{"compound": "laurite (RuS2)", "system": "chlorine substituting for sulfur (Cl_S), sublattice concentration 1/32", "observed": "undoped RuS2 (Pa-3): band gap 1.4 eV", "method": "LDA", "calculated widest DOS gap near the Fermi level EF [eV]": 0.358, "calculated energy separation between the highest filled and lowest empty states [eV]": 0.000}
{"compound": "Mn2PtNi9", "space_group": "P4/mmm", "method": "GGA-PBE", "magnetization M [μB per atom]": 1.04}
{"compound": "BiSbSeTe2", "space_group": "R3m", "method": "HSE06@PBE", "calculated minimum direct band gap [eV]": 0.454}
{"compound": "Nb2O5", "space_group": "Pmmn", "system": "(010) surface, 19.5 Å film", "observed": "Nb2O5 (phase not stated): ionisation energy 7.79 eV", "method": "HSE06@PBE", "ionisation energy [eV]": 7.00}
{"compound": "MgSn5O6", "space_group": "Pmm2", "method": "SevenNet-l3i5+D3(BJ) (machine-learned potential)", "remark": "without LO-TO splitting", "highest Γ-point phonon frequency [cm⁻¹]": 556}
{"compound": "Nb3In", "space_group": "Pm-3n", "system": "cadmium substituting for indium (Cd_In), sublattice concentration 1/8", "method": "GGA-PBEsol", "DOS within ~0.4 eV of EF [states/eV per atom]": 1.300}
{"compound": "scheelite-type ZrSiO4", "system": "(001)-oriented surface, 13.3 Å thick film", "method": "GGA-PBE", "γ_surf [J/m2]": 0.84}
{"compound": "RuCoSi2", "space_group": "P4/mmm", "method": "PET-OMat-S (machine-learned potential)", "average volume per atom [Å3/atom]": 11.8}